Calculated properties

O_i near the a-HfO2/a-In3GaZn2O8 interface, 1.0 Å inward from interface 1 in amorphous HfO2, bonded to 1 In + 2 O at q = +2 and to 1 Hf + 1 In + 1 Zn at q = -2 by r²SCAN (remark: one site in one model; the same calculation in HSE06 missed its lab check) → E_t − E_v (0/-2), a-In3GaZn2O8 0.63 eV
interstitial O near the interface of amorphous Al2O3 on amorphous In3GaZn2O8, 3.6 Å into the amorphous Al2O3 from interface 1, bonded to 1 Al + 1 In + 1 O at charge +1, bonded to 3 Al at charge -2 by TASK (remark: one site in one model; a metastable level in HSE06; the glass itself may hold the carrier; not converged with the cell's size; the same calculation in HSE06 missed its lab check) → E_t − E_v (0/-1), a-In3GaZn2O8 0.64 eV, E_t − E_v (-1/-2), a-In3GaZn2O8 0.83 eV